crystal; system; functional; remark; soft phonon frequency for polarization along a [cm-1]; soft-mode frequency along the b axis [cm-1]; soft-mode frequency along the c axis [cm-1]; soft-mode fraction of the ionic dielectric constant along a; soft-mode fraction of the ionic dielectric tensor component ε_ion,bb; ratio of the soft-mode dielectric strength to the ionic permittivity along c
perovskite compound SmAlO3; orthorhombic Pnma, fully relaxed, pseudocubic setting with a ≤ b ≤ c; PBEsol; the same calculation in r2SCAN+rVV10 missed its lab check; 205; 198; 198; 0.65; 0.34; 0.34
Ti-site co-substituted SrTiO3 perovskite (1 Zn + 2 Ta, 8-f.u. cell); stress-free P1 cell, most stable ordering found, pseudocubic frame with a ≤ b ≤ c; PBEsol; "the same calculation in r2SCAN+rVV10 missed its lab check; the cell is polar, so this may be a frozen ferroelectric's response; omits the quantum motion that keeps real SrTiO3 non-polar"; 29; 82; 42; 0.22; 0.20; 0.13
SrTiO3 in the perovskite structure with 1 Zn and 2 La substituting for Ti and Sr, respectively, per 8 f.u.; stress-free P1 cell, most stable ordering found, pseudocubic frame with a ≤ b ≤ c; r2SCAN+rVV10; "this method missed its lab check; the cell is polar, so this may be a frozen ferroelectric's response; omits the quantum motion that keeps real SrTiO3 non-polar"; 123; 91; 33; 0.20; 0.58; 0.19
anatase TiO2 with 1 Sr for Ti and 1 O vacancy in 16 formula units; lowest arrangement found, stress-free, space group Pm, the ideal anatase cell's axes a ≤ b; r2SCAN+rVV10; "this method missed its lab check; the cell is polar, so this may be a frozen ferroelectric's response"; 254; 119; 318; 0.19; 0.32; 0.45
perovskite BiAlO3; stress-free, space group R3c, pseudocubic axes a ≤ b ≤ c; r2SCAN+rVV10; "this method missed its lab check; the cell is polar, so this may be a frozen ferroelectric's response"; 80; 80; 80; 0.17; 0.17; 0.22
Sr-site-substituted SrTiO3 in the perovskite structure (4 Ba per 8 f.u.); one quasi-random cell, (001) film at -3% biaxial strain, space group P42mc, pseudocubic axes a ≤ b; r2SCAN+rVV10; "this method missed its lab check; for one orientation of the dopants; the cell is polar, so this may be a frozen ferroelectric's response; r2SCAN+rVV10 missed a lab check of how strain shifts anatase's soft mode; omits the quantum motion that keeps real SrTiO3 non-polar"; 179; 179; 169; 0.15; 0.15; 0.41
Ti-site-substituted SrTiO3 in the perovskite structure (1 Ce per 8 f.u.); stress-free, space group R3, pseudocubic axes a ≤ b ≤ c; PBEsol; "the same calculation in r2SCAN+rVV10 missed its lab check; the cell is polar, so this may be a frozen ferroelectric's response; omits the quantum motion that keeps real SrTiO3 non-polar"; 161; 161; 161; 0.14; 0.14; 0.14
Ti-site co-substituted SrTiO3 perovskite (1 Al + 1 Nb, 4-f.u. cell); lowest-energy config. found, stress = 0, SG P4/m, pseudocubic a ≤ b ≤ c; PBEsol; "the same calculation in r2SCAN+rVV10 missed its lab check; omits the quantum motion that keeps real SrTiO3 non-polar"; 88; 88; 77; 0.69; 0.69; 0.92
rutile TiO2 supercell (16 formula units) containing 1 oxygen vacancy and 2 Al substituting for Ti; lowest arrangement found, (001) film at +1% biaxial strain, space group Fmm2, the ideal rutile cell's axes a ≤ b; LDA; "the same calculation in r2SCAN+rVV10 missed its lab check; the rutile cell can't hold a distortion that may lower it; functionals disagree on whether it's polar; the cell is polar, so this may be a frozen ferroelectric's response; r2SCAN+rVV10 missed a lab check of how strain shifts anatase's soft mode; undoped rutile TiO2 comes out much too soft"; 70; 70; 33; 0.55; 0.55; 0.90
perovskite SrTiO3 with 1 Sr for Ti and 1 O vacancy in 8 formula units; lowest arrangement found, stress-free, space group P1, pseudocubic axes a ≤ b ≤ c; PBEsol; "the same calculation in r2SCAN+rVV10 missed its lab check; the cell is polar, so this may be a frozen ferroelectric's response; omits the quantum motion that keeps real SrTiO3 non-polar"; 239; 196; 168; 0.12; 0.15; 0.18
rutile TiO2 with 1 Al for Ti and 1 F for O in 8 formula units; lowest arrangement found, (001) film at +2% biaxial strain, space group Cm, the ideal rutile cell's axes a ≤ b; PBEsol; "the same calculation in r2SCAN+rVV10 missed its lab check; the cell is polar, so this may be a frozen ferroelectric's response; r2SCAN+rVV10 missed a lab check of how strain shifts anatase's soft mode; undoped rutile TiO2 comes out much too soft"; 78; 78; 76; 0.34; 0.34; 0.44
Ti-site co-substituted SrTiO3 perovskite (1 Y + 1 Nb, 4-f.u. cell); stress-free P1 cell, most stable ordering found, pseudocubic frame with a ≤ b ≤ c; PBEsol; "the same calculation in r2SCAN+rVV10 missed its lab check; the cell is polar, so this may be a frozen ferroelectric's response; omits the quantum motion that keeps real SrTiO3 non-polar"; 56; 241; 56; 0.12; 0.14; 0.17
anatase TiO2 with 1 Al for Ti and 1 Sb for Ti in 8 formula units; lowest arrangement found, stress-free, space group P-42m, the ideal anatase cell's axes a ≤ b; PBEsol; the same calculation in r2SCAN+rVV10 missed its lab check; 235; 235; 364; 0.12; 0.12; 0.47
perovskite SrTiO3 with 2 Sc for Ti and 1 O vacancy in 4 formula units; lowest arrangement found, stress-free, space group Cm, pseudocubic axes a ≤ b ≤ c; LDA; "the same calculation in r2SCAN+rVV10 missed its lab check; the cell is polar, so this may be a frozen ferroelectric's response; omits the quantum motion that keeps real SrTiO3 non-polar"; 176; 73; 116; 0.25; 0.11; 0.23
Sr-site-substituted SrTiO3 in the perovskite structure (4 Ca per 8 f.u.); single quasirandom Pm structure, (001) thin film at a biaxial misfit strain of -1%, pseudocubic lattice parameters a ≤ b; LDA; "the same calculation in r2SCAN+rVV10 missed its lab check; the perovskite cell's tilts and polarity may come from its cation order; for one orientation of the dopants; the cell is polar, so this may be a frozen ferroelectric's response; r2SCAN+rVV10 missed a lab check of how strain shifts anatase's soft mode; omits the quantum motion that keeps real SrTiO3 non-polar"; 96; 88; 114; 0.23; 0.33; 0.23
Sr-substituted anatase TiO2 with 2 Sr on the Ti sublattice and 2 vacancies on the O sublattice per 8 f.u.; lowest-energy config. found, stress = 0, SG P-1, ideal anatase axes, a ≤ b; PBEsol; "the same calculation in r2SCAN+rVV10 missed its lab check; the anatase cell is probably only metastable; the anatase cell is partly reconstructed"; 226; 103; 226; 0.12; 0.10; 0.12
anatase TiO2 supercell of 8 formula units with 2 Ti replaced by Al and 1 O vacancy; lowest arrangement found, (101) film at +2% biaxial strain, space group P-1, the ideal anatase cell's axes; r2SCAN+rVV10; "this method missed its lab check; for one orientation of the dopants; r2SCAN+rVV10 missed a lab check of how strain shifts anatase's soft mode"; 289; 79; 322; 0.10; 0.16; 0.24
anatase TiO2 supercell of 8 formula units with 1 Ti replaced by Sr and 1 O vacancy; lowest-energy configuration found, zero stress, space group P1, axes of the ideal anatase cell with a ≤ b; PBEsol; "the same calculation in r2SCAN+rVV10 missed its lab check; the anatase cell is probably only metastable; the anatase cell is partly reconstructed"; 205; 214; 297; 0.12; 0.17; 0.09
a (111) superlattice of perovskite SrTiO3 and CaTiO3; 1 and 1 cation planes in turn, stress-free, space group Pmn21, pseudocubic axes a ≤ b ≤ c; LDA; "the same calculation in r2SCAN+rVV10 missed its lab check; the cell is polar, so this may be a frozen ferroelectric's response; omits the quantum motion that keeps real SrTiO3 non-polar"; 102; 103; 103; 0.91; 0.51; 0.51
TiO2 (anatase, 8 f.u.) with La on 2 of the Ti sites and 2 Li in interstitial positions; lowest-energy config. found, stress = 0, SG P-1, ideal anatase axes, a ≤ b; r2SCAN+rVV10; "this method missed its lab check; the anatase cell is partly reconstructed"; 105; 174; 138; 0.16; 0.16; 0.11
perovskite CaTiO3 with 1 Al for Ti and 1 Nb for Ti in 8 formula units; lowest arrangement found, stress-free, space group P-1, pseudocubic axes a ≤ b ≤ c; LDA; the same calculation in r2SCAN+rVV10 missed its lab check; 98; 97; 95; 0.21; 0.12; 0.23
Ti-site co-substituted BaTiO3 perovskite (1 Y + 1 Ta, 8-f.u. cell); lowest-energy configuration found, zero stress, space group Cm, pseudocubic axes with a ≤ b ≤ c; LDA; "the same calculation in r2SCAN+rVV10 missed its lab check; the cell is polar, so this may be a frozen ferroelectric's response"; 79; 79; 155; 0.18; 0.18; 0.37
TiO2:Ge (rutile, 1 Ge_Ti in 8 f.u.); (001) thin film at an equibiaxial strain of 0%, C2/m phase, axes of the rutile prototype with a ≤ b; r2SCAN+rVV10; "this method missed its lab check; r2SCAN+rVV10 missed a lab check of how strain shifts anatase's soft mode; undoped rutile TiO2 comes out much too soft"; 82; 82; 108; 0.23; 0.23; 0.45
Al-substituted anatase TiO2 with 4 Al on the Ti sublattice and 2 vacancies on the O sublattice per 12 f.u.; lowest-energy config. found, stress = 0, SG C2/c, ideal anatase axes, a ≤ b; LDA; the same calculation in r2SCAN+rVV10 missed its lab check; 212; 317; 355; 0.19; 0.29; 0.13
CaTiO3 in the perovskite structure with 6 Y and 6 Al substituting for Ca and Ti, respectively, per 8 f.u.; single SQS cell, stress σ = 0, SG Pm, pseudocubic setting with a ≤ b ≤ c; LDA; "the same calculation in r2SCAN+rVV10 missed its lab check; the perovskite cell's tilts and polarity may come from its cation order"; 211; 230; 244; 0.23; 0.15; 0.11
rutile TiO2 supercell (16 formula units) containing 1 oxygen vacancy and 2 Al substituting for Ti; (110) film held at 50% of the full epitaxial strain for an IrO2 substrate, most favorable configuration found, Cm (No. 8), ideal rutile coordinate system with a ≤ b; r2SCAN+rVV10; "this method missed its lab check; the rutile cell can't hold a distortion that may lower it; for one orientation of the dopants; the cell is polar, so this may be a frozen ferroelectric's response; r2SCAN+rVV10 missed a lab check of how strain shifts anatase's soft mode; undoped rutile TiO2 comes out much too soft"; 99; 99; 125; 0.18; 0.18; 0.11
perovskite compound PbTiO3; biaxially strained (001) film, ε = +2%, Amm2 structure, pseudocubic axes a_pc ≤ b_pc; LDA; "the same calculation in r2SCAN+rVV10 missed its lab check; the cell is polar, so this may be a frozen ferroelectric's response; r2SCAN+rVV10 missed a lab check of how strain shifts anatase's soft mode"; 45; 45; 69; 0.89; 0.89; 0.77
CaTiO3 in the perovskite structure with 1 H_i and 1 Ti-site Ga per 8 f.u.; stress-free P1 cell, most stable ordering found, pseudocubic frame with a ≤ b ≤ c; r2SCAN+rVV10; "this method missed its lab check; the cell is polar, so this may be a frozen ferroelectric's response"; 106; 84; 72; 0.15; 0.23; 0.56
anatase TiO2 with 1 Be for Ti and 1 O vacancy in 8 formula units; lowest arrangement found, stress-free, space group P1, the ideal anatase cell's axes a ≤ b; LDA; the same calculation in r2SCAN+rVV10 missed its lab check; 264; 306; 430; 0.10; 0.11; 0.27
TiO2:Al,F (rutile, 1 Al_Ti + 1 F_O in 8 f.u.); film orientation: (101), in-plane lattice: clamped to MoO2, space group: P1, configuration: lowest in energy found, axes: ideal rutile cell; LDA; "the same calculation in r2SCAN+rVV10 missed its lab check; functionals disagree on how polar it is; for one orientation of the dopants; the cell is polar, so this may be a frozen ferroelectric's response; r2SCAN+rVV10 missed a lab check of how strain shifts anatase's soft mode; undoped rutile TiO2 comes out much too soft"; 27; 27; 27; 0.11; 0.42; 0.22
Hf-doped anatase TiO2 (1 Hf replacing Ti per 8 f.u.); fully relaxed, P-42m, axes of the ideal anatase cell, a ≤ b; LDA; the same calculation in r2SCAN+rVV10 missed its lab check; 110; 110; 309; 0.19; 0.19; 0.39
(101)-oriented TiO2/ZrO2 superlattice in the rutile structure; fully relaxed P21/c cell, 2/1 cation-plane repeat, ideal rutile coordinate system; r2SCAN+rVV10; "this method missed its lab check; the rutile cell can't hold a distortion that may lower it; undoped rutile TiO2 comes out much too soft"; 172; 64; 78; 0.63; 0.28; 0.35